Simulation summary

| formula | functional | remark | Eth (thermochemical, 0 K) [eV] |
|---|---|---|---|
| gas-phase dissociative ionization e⁻ + BH2(OEt) → BH(OEt)⁺ + H + 2 e⁻ | PBE0-D3(BJ)//ωB97X-D3(BJ) | not checked against measurements | 10.53 |
| dissociative electron ionisation of an isolated AsCl2(SH) molecule into AsCl(SH)⁺, atomic chlorine and 2 outgoing electrons | PBE0-D3(BJ)//ωB97X-D3(BJ) | not checked against measurements | 11.13 |